DFT-PBE predicts that a CaSn(100) slab in Cmcm, #63 (film 4.8 angstroms in thickness) has a nearest-neighbor distance averaged over all atoms of 3.028 Å, a height difference between the highest and lowest nuclei in the film of 2.401 Å and a shortest interatomic distance of 2.886 Å. PET-OMat-S (machine-learned potential) predicts that the (11-20) surface of TaP in P-6m2 (6.6 Å film) has an E_surf of 2.3 J m-2. DFT-r2SCAN predicts that TiCu2Al in P4mm, #99 has an E_form of -0.2 eV per atom. MACE-MPA-0+D3(BJ) (machine-learned potential) predicts that a Fe_{Ga} center (site 4 of 4) in Ga4Te3S in P1, #1 (1 in every 16 substituted) has a substitutional energy of 1.8 eV.